DFT results

The (111) surface of Zr2CoP [P21/m] (no spin) was studied in DFT (PBEsol), where its surface energy equals 1.81 J/m2.

Within DFT (r2SCAN), the (10-11) surface of Hg5Se4S [R3m] is found to have a surface energy of 0.25 J/m2.

The (101) face of La₅Sn₄ [Pnma, orthorhombic] was studied in DFT (r2SCAN), where its surface energy equals 0.87 J/m2.

Within r2SCAN+rVV10, the (111) face of double perovskite Cs₂BiCuCl₆ is found to have a surface energy of 0.23 J/m2.

Within r2SCAN+rVV10, the (0001) face of HfZr₃O [R3, rhombohedral] is found to have a surface energy of 2.05 J/m2.

Within DFT (r2SCAN), the (123̄8) face of Pb₄SeS₃ [R3̄m, rhombohedral] is found to have a surface energy of 0.27 J/m2.

The (101̄0) face of 2H-CuAlO₂ [P6₃/mmc, hexagonal] was studied in DFT (PBEsol), where its surface energy equals 1.08 J/m2.

Within DFT (r2SCAN), the (101̄) face of alpha-SrSiO₃ [C2/c, monoclinic] is found to have a surface energy of 0.73 J/m2.

The (10-11) surface of Sr2Pb(AsO4)2 [R-3m] was studied in DFT (r2SCAN) (remark: perhaps lowered by a distortion), where its surface energy equals 1.01 J/m2.

Within r2SCAN+D4, the (011̄) face of VS₂I₂ [P1̄, triclinic] is found to have a surface energy of 0.20 J/m2.

Within r2SCAN+rVV10, the (101) face of AgCdAlTe₃ [Cc, monoclinic] is found to have a surface energy of 0.43 J/m2.

Within r2SCAN+rVV10, the (10-10) surface of LiAgSiF6 [P-31c] is found to have a surface energy of 0.41 J/m2.

Within RPBE, the (011̄5) face of Sn₃Sb₄ [R3̄m, rhombohedral] is found to have a surface energy of 0.22 J/m2.

The (051) face of Sc₇Ru₂Te₂ [Imm2, orthorhombic] was studied in DFT (r2SCAN), where its surface energy equals 0.95 J/m2.

Within DFT (r2SCAN), the (001) face of Zr₂Nb₂Rh [I4/mmm, tetragonal] is found to have a surface energy of 1.83 J/m2.

Within DFT (r2SCAN), the (112̄0) face of kappa-phase Hf₉Mo₄B is found to have a surface energy of 2.35 J/m2.